Computed values

With r2SCAN ΔSCF on r2SCAN+rVV10 geometries, we obtain for a surface O atom (bonded to H and Si, and to Hf of the adsorbate; level with the adsorbate-free surface's top heavy atom) beside the adsorbed product of the step O-HfCl(OH)2* + H2O → O-Hf(OH)3* + HCl (earlier: HfCl4 binds at O-H and loses Cl as HCl, then H2O replaces the grafted group's Cl with OH, releasing HCl (twice)) on α-cristobalite SiO2(101) with 4.9 single silanols per nm² (coverage 0.61 per nm²) (remark: its lab check passed, but had no case like this; the product may have lower forms) a binding energy E_b of the oxygen 1s level with respect to the vacuum level of the surface without adsorbates (calibrated to one measured line) of 539.69 eV, an O 1s core-level shift with respect to the substrate line of 1.72 eV, a ΔBE_initial(O 1s) vs. substrate peak of 1.39 eV and an O 1s XPS shift due to final-state effects, measured from the substrate's own peak of 0.33 eV.
Calculations on low-density amorphous InGaZnO₄ (5.24 g/cm³) containing one interstitial O₂ molecule with DD-PBE0 (remark: a learned potential made the glass; not checked against measurements, and a related check on crystals missed) yield a SD of ε(0/-2) over sites next to voids of 0.18 eV, a SD of ε(0/-1) over sites next to voids of 0.27 eV and a SD of ε(-1/-2) over sites next to voids of 0.32 eV.